Calculated properties

wurtzite-structure GaN with 50% of its cation sites occupied by In, fully relaxed, single Ga₂₄In₂₄N₄₈ SQS by DFT-LDA (remark: the same calculation in HSE06 missed its lab check) -> theoretical E_gap (counting any defect levels) 0.68 eV
amorphous Al₂O₃ with 7.2 OH/nm², reaction WF6 → WF5* + F* at a full inhibitor layer of aniline (bound by aniline + OH* → C6H6N* + H2O; 4.5 per nm²), less one molecule per cell,, A = 1.11 nm², P = 10 Pa by transition-state theory on HSE06-D3(BJ)//r2SCAN+rVV10 (remark: not checked against measurements; an unconfirmed saddle; its electronic state is in doubt; one patch of a glass that a learned potential made; the product can fall back, so it assumes a further step that takes 1 s; the slab has a lower form; with estimated vibrations) -> base-10 logarithm of the per-site net rate in s⁻¹ at 250 °C, assuming no competing reactions -12.7, base-10 logarithm of the per-site net rate in s⁻¹ at 400 °C, assuming no competing reactions -11.6, base-10 logarithm of the per-site net rate in s⁻¹ at 550 °C, assuming no competing reactions -11.9
4H-silicon carbide, B interstitial (Bᵢ), polytype 4H, defect charge +1, defect conc. 1E20/cm3, temp. 300 K, RTA, excl. free-carrier scattering by HSE06 (partly with r2SCAN force constants) + T-matrix and Boltzmann transport (remark: the same calculation in r2SCAN missed its lab check on dopants that give free carriers; the defect's scattering is probably a little low; from a small supercell, whose images affect the defect strongly) -> frequency at which the cumulative κL reaches 50% of its total 3.6 THz, phonon MFP Λ at κ_cum/κL = 50% 1200 nm
low-density amorphous structure of InGaZnO₄ at 5.24 grams per cubic centimetre, Zn atom (bonded to 4 O at 1.90 to 2.30 Å), quenched sample no. 6, free of defects by HSE06 on r2SCAN geometries (remark: such values missed their lab check; a learned potential made the glass) -> ⁶⁷Zn NMR quadrupolar coupling parameter C_Q 37.4 MHz